Simulation summary

r²SCAN gives Mg2NiPdGa4 intermetallic in Amm2, #38 an absolute value of the nuclear quadrupole coupling constant of palladium of 51.0 MHz and a max. NQR freq. (Pd) of 15.2 MHz. r²SCAN gives Sr2Cu2In intermetallic in C2/c, #15 a reflectivity at 450 nm of 53 %, a reflectivity at 550 nm of 65 %, a reflectivity at 633 nm of 65 % and a reflectivity at 650 nm of 66 %. r²SCAN+rVV10 gives Na2SrMgBi2 intermetallic in Pmc21, #26 an n-type DOS effective mass of 0.065 m₀, an effective DOS N_c (T = 300 K) of 4.1e+17 per cm³, an energy offset of the second conduction band from the first of 0.88 eV, an effective hole mass of 0.39 m₀, a density of states effective mass of holes of 0.69 m₀ and a 300 K effective density of valence-band states N_V of 1.4e+19 per cm³. r²SCAN predicts that Ag4ZnIn intermetallic in C2/m, #12 has a cell volume per atom of 17.6 Å3/atom.